With r²SCAN, we obtain for a HfTi2SiO8(010) slab in Cmm2, No. 35 (film thickness 9.7 Å) a calculated lowest direct bandgap of 1.463 eV.
Calculations on SrCF in C2/m, No. 12 with GGA-PBEsol yield an average electron effective mass of 0.88 m0.
With HSE, we obtain for Ba2Au6Ge3 in P-62m, No. 189 (remark: doubtful: it includes the strain energy of another functional's geometry) an enthalpy of formation of -0.43 eV atom⁻¹.
Calculations on Rb2LiAlH6 in P-3m1, No. 164 with LDA yield a calculated widest band gap in the vicinity of the Fermi level of 2.079 eV and a calculated energy gap between occupied and unoccupied states of 2.079 eV.
With GGA-PBEsol, we obtain for Pb5MgTeSe3S2 in I4mm, No. 107 an atomic volume of 27.4 Å^3/atom.
Calculations on the point defect V(Te)[0] (site 2 of 2) in Ag5BiTe6 in C2/m, No. 12 (pure-element reservoirs, 36-atom supercell) with r²SCAN+SOC (remark: doubtful: it includes the strain energy of another functional's geometry) yield an E_form of 0.42 eV.
Calculations on the point defect Cd(In) in CuInBrI3 in P1, No. 1 (substitution level 1/5) with PET-OMat-S (machine-learned potential) yield a substitution energy of 0.37 eV.
Calculations on a PdZn3(100) slab in I4/mmm, No. 139 (film thickness 7.4 Å) with r²SCAN yield a mean nearest-neighbour (NN) spacing of 2.604 Å, a vertical distance between the film's topmost and bottommost nuclei of 5.609 Å and a minimum nearest-neighbour distance of 2.547 Å.
With HSE, we obtain for the point defect S(Ag)[0] in AgFeS2 in I-42d, No. 122 (pure-element reservoirs, 40-atom supercell) an E_form of 2.19 eV.
Calculations on Sn2Ge3SeTe4 in R3m, No. 160 with GGA-PBEsol yield a calculated energy gap of 0.27 eV.
With PET-OMat-S (machine-learned potential), we obtain for Ag25Ge2 in R-3m, No. 166 (widely separated impurity pair) an energy change ΔE on forming the pair from isolated defects of 0.081 eV.
With SevenNet-0+D3(BJ) (machine-learned potential), we obtain for Cs2AsF5 in I4mm an enthalpy of formation of -2.53 eV atom⁻¹.
With optB88-vdW, we obtain for the point defect B(C) in Y2CN2O2 in P63/mmc, No. 194 (substitution level 1/6) a calculated widest band gap in the vicinity of the Fermi level of 3.696 eV and a calculated energy gap between occupied and unoccupied states of 0.000 eV.
Calculations on a BaCaZnBi2(100) slab in Cmc21, No. 36 (film thickness 7.1 Å) with HSE yield an ionisation energy of 3.73 eV.
With GGA-PBEsol, we obtain for LaSc2Al2 in P4/mbm, No. 127 an enthalpy of formation of -0.32 eV atom⁻¹.
With r²SCAN, we obtain for Pd substituting for Si in BaSi2 in P6/mmm (1 in 24) (remark: doubtful) a substitution energy of -2.09 eV.